Calculated properties

- LaSi2 [I41/amd], 0.2 at.% excess La: r²SCAN + transition-state theory with r²SCAN vibrations (remark: this method missed its lab check on diffusion in compounds; leaves out a mechanism that could be faster; a lower path may exist) diffusion activation energy Q of La in the c direction at 300 °C (net atomic transport, not tracer) 4.11 eV, log10 D_La (cm²/s) at 100 °C, ∥ c, net transport, not tracer -53.9, log10 D_La (cm²/s) at 300 °C, ∥ c, net transport, not tracer -34.5, log10 D_La (cm²/s) at 400 °C, ∥ c, net transport, not tracer -29.1, D0 of La for net transport (not tracer), ∥ c 40 cm²/s, c-axis diffusion activation volume of La for net transport, not tracer diffusion 2.59 atomic volumes
- cubic LaAl2 [Fd-3m], no deviation from stoichiometry: PBEsol + transition-state theory with r²SCAN vibrations (remark: the same calculation in r2SCAN missed its lab check on diffusion in compounds; a lower path may exist) -d ln D/d(1/kBT) at 300 °C, D being the net-transport (not tracer) diffusivity of La 2.17 eV, log10 of the mass-transport (non-tracer) diffusion coefficient of La in cm²/s at 100 °C -32.9, log10 of the mass-transport (non-tracer) diffusion coefficient of La in cm²/s at 300 °C -22.7, log10 of the mass-transport (non-tracer) diffusion coefficient of La in cm²/s at 400 °C -19.8